We ran transition-state theory on r²SCAN+rVV10 on the reaction Ti-O + H2 → Ti-H + H-O of one molecule with one Ti-O bond in TiO2 in the amorphous state (one representative bond, d(Ti–O) = 1.92 Å, forming ∠Ti–O–Ti = 102° and 160°, attacked Ti bound to 6 O, leaving O to 3 Ti) (remark: not checked against measurements; a learned potential made the glass; may be several orders of magnitude too high; the search is unsure in glasses with a metal; reducing the cations instead may be far more favourable; the attacked bond doesn't fully break; no tunnelling or back reaction) and found that its log10 of the rate constant in s⁻¹ (once the molecule is beside the bond, 25 °C) is -18.4 and its log10 of the rate per bond in s⁻¹ (in equilibrium with the gas at 1 bar, 25 °C) is -31.9. When the reaction Zr-O + H2O → Zr-OH + H-O of one molecule with one Zr-O bond in ZrO2 in the amorphous state (breaking one 1.99 Å bond, chosen for its low saddle-point energy, between an attacked Zr with 6 O ligands and a leaving O linking 2 Zr at an angle of 119°) is calculated with transition-state theory on r²SCAN+rVV10 (remark: not checked against measurements; a learned potential made the glass; other bonds change too; may be several orders of magnitude too high; the search is unsure in glasses with a metal; rough, as the saddle's unstable mode wasn't resolved; the attacked bond doesn't fully break; no tunnelling or back reaction), the log10 of the rate constant in s⁻¹ (once the molecule is beside the bond, 25 °C) is 10.8 and the log10 of the rate per bond in s⁻¹ (in equilibrium with the gas at 1 bar, 25 °C) is 10.2.